First-principles data

r2SCAN meta-GGA run on (102) CuLaAs2 surface [P4/nmm, tetragonal] (remark: on (102), with the saddle 0.05 eV below the gas) finished: barrier to splitting gaseous NH3 in r2SCAN = 0.00 eV
r2SCAN meta-GGA run on La2Ni2Zn [Immm], (011) surface finished: barrier to splitting gaseous NH3 in r2SCAN = 0.00 eV, barrier to splitting adsorbed NH3 in r2SCAN = 0.43 eV, transition-state energy for splitting NH3 in r2SCAN = -0.28 eV, adsorption energy of whole NH3 in r2SCAN = -0.71 eV, energy of NH3's fragments side by side in r2SCAN = -1.85 eV